Compound & Space group & System & Method & Result \\
\hline
GaFe$_6$Ta & P4/mmm & +1.5% uniaxial strain parallel to [001] & DFT-PBEsol & volume per atom 12.0 Å3/atom \\
C16H10ZnN4O2 & P-1 & at 2 GPa & N12 & theoretical E$_{gap}$ 2.40 eV \\
Cd$_2$PbSe$_2$Te & P3m1 & - & DFT (LDA) & volume per atom 24.8 Å3/atom \\
pyrochlore-type scandium disilicate & - & - & rSCAN & CBM effective mass 1.81 m0 \\